Simulation summary

Formula	Space group	System	Method	Remark	Result
Al7BN8	Cm	W on Al's site, an ordered alloy, on the 4b site with 4 N neighbours at a mean 1.90 Å	DFT (r2SCAN)	the spin is unsure	local magnetic moment on the W atom in charge state -1, within its PAW sphere 1.36 Bohr magnetons
gaseous Ge(nacnac)2	-	nacnac: N,N'-dimethyl-2,4-pentanediiminato	PBE0-D3(BJ)	a ground state's spin is unsure	ΔEST (ET − ES) 3.5 kJ/mol
diamond cubic Si	Fd-3m	Rh on Si's site, charge 0, spin 1/2, about C3v symmetry, nucleus: Si with 4 Si at 2.35 to 2.36 Å, 7.79 Å from the atom with the most spin, mean of 3 alike	DD-PBE0 on HSE06 geometries	sensitive to the k-mesh	N↑ − N↓ in the atom's Voronoi cell 0.015 electrons
GaN	-	point defect Zn(Ga)	hybrid DFT (HSE06)	a further charge may be stable; not checked against measurements	highest stable charge state 0.00 e; minimum stable charge state -1 e